HSE06 gives carbon incorporated on the oxygen sublattice in alpha-aluminium oxide (R-3c, #167) (charge -1, spin 1/2, about C2 symmetry, nucleus: O with 4 Al at 1.85 to 1.96 Å, 2.73 Å from the atom with the most spin, mean of 2 alike) a principal ¹⁷O hyperfine value (smallest in size) of -25.2 MHz, a principal ¹⁷O hyperfine value (middle in size) of -25.3 MHz, a principal ¹⁷O hyperfine value (largest in size) of -42.0 MHz and a core-polarization part of the isotropic ¹⁷O hyperfine coupling of 3.97 MHz.
HSE06 gives a fluorine interstitial adjacent to fluorine incorporated on the oxygen sublattice in IGZO (P2/m, #10) (Ga and Zn ordered in rows, charge +2, spin 1, on the O site with 2 Ga and 2 Zn at a mean 1.99 Å, about C1 symmetry, nucleus: O with 1 Ga at 1.90 Å and 2 Zn at 2.00 Å, 6.61 Å from the atom with the most spin) (remark: the defect's images may have set the spin's place) a principal ¹⁷O hyperfine value (smallest in size) of 2.30 MHz, a principal ¹⁷O hyperfine value (middle in size) of 2.61 MHz, a principal ¹⁷O hyperfine value (largest in size) of -107 MHz and a core-polarization part of the isotropic ¹⁷O hyperfine coupling of 31.4 MHz.
HSE06 predicts that manganese incorporated on the hafnium sublattice in monoclinic hafnium dioxide (charge 0, spin 3/2, about C1 symmetry, nucleus: O with 1 Mn at 1.93 Å and 2 Hf at 2.14 to 2.19 Å, 1.93 Å from the atom with the most spin) has a principal ¹⁷O hyperfine value (smallest in size) of -1.17 MHz, a principal ¹⁷O hyperfine value (middle in size) of -4.03 MHz, a principal ¹⁷O hyperfine value (largest in size) of 12.3 MHz and a core-polarization part of the isotropic ¹⁷O hyperfine coupling of -1.39 MHz.
HSE06 gives an oxygen interstitial adjacent to a silicon vacancy in 4H-silicon carbide (P63mc, #186) (4H polytype, charge +1, spin 1/2, on the hexagonal site of Si, about Cs symmetry, nucleus: O with 3 C at 1.65 to 1.66 Å, part of the defect, 2.6 Å from the atom with the most spin) (remark: a lower, rearranged state exists) a principal ¹⁷O hyperfine value (smallest in size) of -75.4 MHz, a principal ¹⁷O hyperfine value (middle in size) of -75.4 MHz, a principal ¹⁷O hyperfine value (largest in size) of -86.7 MHz and a core-polarization part of the isotropic ¹⁷O hyperfine coupling of 1.50 MHz.
HSE06 predicts that gallium incorporated on the silicon sublattice adjacent to carbon incorporated on the oxygen sublattice in α-quartz silicon dioxide (P3221, #154) (charge -1, spin 1, about C1 symmetry, nucleus: O with 2 Si at 1.62 to 1.63 Å, 2.75 Å from the atom with the most spin) has a principal ¹⁷O hyperfine value (smallest in size) of -0.27 MHz, a principal ¹⁷O hyperfine value (middle in size) of 0.86 MHz, a principal ¹⁷O hyperfine value (largest in size) of -4.69 MHz and a core-polarization part of the isotropic ¹⁷O hyperfine coupling of 1.51 MHz.
HSE06 predicts that a hydrogen interstitial in rutile (titania) (charge 0, spin 1/2, about C1 symmetry, nucleus: O with 3 Ti at 1.88 to 1.98 Å, 1.98 Å from the atom with the most spin) has a principal ¹⁷O hyperfine value (smallest in size) of -0.25 MHz, a principal ¹⁷O hyperfine value (middle in size) of 9.56 MHz, a principal ¹⁷O hyperfine value (largest in size) of 11.9 MHz and a core-polarization part of the isotropic ¹⁷O hyperfine coupling of -1.28 MHz.
HSE06 gives aluminum incorporated on the titanium sublattice in tetragonal strontium titanium oxide (charge +1, spin 1, about C1 symmetry, nucleus: O with 1 Al at 1.89 Å, 1 Ti at 1.95 Å and 3 Sr at 2.77 to 2.82 Å, 2.61 Å from the atom with the most spin) (remark: some of the distortion may be the host's own) a principal ¹⁷O hyperfine value (smallest in size) of 0.98 MHz, a principal ¹⁷O hyperfine value (middle in size) of -15.0 MHz, a principal ¹⁷O hyperfine value (largest in size) of -17.6 MHz and a core-polarization part of the isotropic ¹⁷O hyperfine coupling of 9.77 MHz.
HSE06 predicts that carbon incorporated on the oxygen sublattice in wurtzite zinc(II) oxide (P63mc, #186) (charge +1, spin 3/2, about C3v symmetry, nucleus: O with 4 Zn at 1.94 to 1.99 Å, 3.22 Å from the atom with the most spin, mean of 3 alike) (remark: this charge is never the stable one) has a principal ¹⁷O hyperfine value (smallest in size) of -1.33 MHz, a principal ¹⁷O hyperfine value (middle in size) of -1.45 MHz, a principal ¹⁷O hyperfine value (largest in size) of -9.65 MHz and a core-polarization part of the isotropic ¹⁷O hyperfine coupling of 2.13 MHz.
HSE06 predicts that magnesium incorporated on the gallium sublattice in monoclinic gallia (charge 0, spin 1/2, on the Ga site with 6 O at a mean 2.00 Å, about C1 symmetry, nucleus: O with 2 Ga at 1.92 to 2.09 Å and 1 Mg at 2.15 Å, with the most spin) has a principal ¹⁷O hyperfine value (smallest in size) of 75.9 MHz, a principal ¹⁷O hyperfine value (middle in size) of 78.3 MHz, a principal ¹⁷O hyperfine value (largest in size) of -311 MHz and a core-polarization part of the isotropic ¹⁷O hyperfine coupling of 110 MHz.
HSE06 gives an oxygen interstitial adjacent to a hydrogen interstitial in monoclinic zirconium oxide (charge 0, spin 1/2, about C1 symmetry, nucleus: O with 1 H at 0.97 Å and 3 Zr at 2.28 to 2.40 Å, part of the defect, 2.04 Å from the atom with the most spin) (remark: this charge is never the stable one) a principal ¹⁷O hyperfine value (smallest in size) of -34.4 MHz, a principal ¹⁷O hyperfine value (middle in size) of -35.9 MHz, a principal ¹⁷O hyperfine value (largest in size) of -164 MHz and a core-polarization part of the isotropic ¹⁷O hyperfine coupling of 36.0 MHz.
HSE06 gives a hydrogen interstitial adjacent to nitrogen incorporated on the oxygen sublattice in zircon-type hafnium orthosilicate (charge +1, spin 1/2, about C1 symmetry, nucleus: O with 1 Si at 1.63 Å and 2 Hf at 2.14 to 2.30 Å, 2.5 Å from the atom with the most spin) (remark: this charge is never the stable one) a principal ¹⁷O hyperfine value (smallest in size) of -6.09 MHz, a principal ¹⁷O hyperfine value (middle in size) of -6.61 MHz, a principal ¹⁷O hyperfine value (largest in size) of -51.5 MHz and a core-polarization part of the isotropic ¹⁷O hyperfine coupling of 12.4 MHz.
HSE06 gives an oxygen interstitial in bixbyite indium sesquioxide (Ia-3, #206) (charge -1, spin 1/2, about C1 symmetry, nucleus: O with 4 In at 2.10 to 2.42 Å and 1 O at 2.23 Å, 2.23 Å from the atom with the most spin) (remark: this charge is never the stable one) a principal ¹⁷O hyperfine value (smallest in size) of -29.4 MHz, a principal ¹⁷O hyperfine value (middle in size) of -29.8 MHz, a principal ¹⁷O hyperfine value (largest in size) of -159 MHz and a core-polarization part of the isotropic ¹⁷O hyperfine coupling of 37.1 MHz.